Calculated properties

| crystal | symmetry | case | functional | remark | formation enthalpy [eV per atom] |
|---|---|---|---|---|---|
| Hf3Zr2Ti2N7 | C2/m | - | MACE-MPA-0 (machine-learned potential) | - | -1.77 |
| BaPtO3 | P6_3mc | - | PBEsol | - | -1.61 |
| Ti2AgAu3Ga2 | P4mm | - | PBEsol | - | -0.25 |
| In4Al5Ga3P6As6 | P1 | - | PBEsol | - | -0.33 |
| Hf3PtS8 | P2/m | sheet, 1 layer | optB88-vdW | doubtful: it includes the strain energy of another functional's geometry | -1.42 |
| Fe2Pt2Pd5 | C2/m | - | MACE-MPA-0 (machine-learned potential) | - | -0.12 |
| Sr2Cu | I4/mcm | - | HSE06 | doubtful: it includes the strain energy of another functional's geometry | 0.03 |
| Ca4Ag2AuBi | R-3m | - | HSE06 | - | -0.57 |
| Cr5Ir | P4/mmm | - | SOGGA | doubtful: it includes the strain energy of another functional's geometry | 0.02 |
| ZnIn2Se4 | P-42m | - | PBEsol | - | -0.56 |
| LiAgAl2S4 | I-4 | - | rSCAN | - | -1.22 |
| HfTi2Ru2NiGa2Al | Amm2 | - | rSCAN | doubtful: it includes the strain energy of another functional's geometry | -0.63 |
| Ba3Sr3Au4Zn4As8 | C2/m | - | r2SCAN | doubtful: it includes the strain energy of another functional's geometry | -0.93 |
| Cs2AgBiI5Br | I4mm | - | PET-MAD-S 1.6 (machine-learned potential) | - | -1.20 |
| Zr2Sn | Pnma | - | PET-MAD-S 1.6 (machine-learned potential) | - | -0.54 |
| La4CSe3 | P2/c | - | PBEsol | - | -1.53 |
| La3Ir2PtSn3 | P-62m | - | HSE06 | doubtful: it includes the strain energy of another functional's geometry | -1.01 |
| RbSc5Te8 | C2/m | - | PET-OMat-S (machine-learned potential) | - | -1.26 |
| Ta3Mo | Pmma | - | r2SCAN+SOC | doubtful: it includes the strain energy of another functional's geometry | -0.11 |
| TaNb2Ge2 | P4/mbm | - | BEEF-vdW | doubtful: it includes the strain energy of another functional's geometry | -0.37 |
| MgZn3O4 | I4/mmm | - | MACE-MPA-0 (machine-learned potential) | - | -1.79 |
| Ti5Pt4Pd | P4/mmm | - | PET-OMat-S (machine-learned potential) | - | -0.83 |
| CO2 | C2 | - | WC | doubtful: it includes the strain energy of another functional's geometry | -0.95 |
| Ru2IrCo2 | R3m | - | PBEsol | - | 0.14 |
| Sc2TiSnN | P4/mmm | - | r2SCAN+rVV10 | - | -1.23 |
| TiCoNiCu | P4mm | - | LDA | doubtful: it includes the strain energy of another functional's geometry | -0.28 |
| Mg2Zn8Se2Te5S3 | Pm | - | LDA | doubtful: it includes the strain energy of another functional's geometry | -0.65 |
| Sn4Ge4Se7S5 | P1 | - | rev-vdW-DF2 | - | -0.39 |
| PbZr3O7 | P2_1/m | - | PBEsol | - | -3.07 |
| Ti4GaAlN2 | P-6m2 | - | HSE06 | doubtful: it includes the strain energy of another functional's geometry | -1.29 |
| D1a WNi4 | - | - | PET-OMat-S (machine-learned potential) | - | -0.11 |
| InGa2Te3 | C2/m | sheet, 1 layer | PET-OMAD-S+D3(BJ) (machine-learned potential) | - | -0.11 |